Simulation summary

cubic Fe7Co (Im-3m)
functional: EAM (force field)
cell volume per atom: 11.6 A^3/atom

RuTaAg2 (Imm2), at 3 GPa
functional: r2SCAN
calculated band gap: 0.00 eV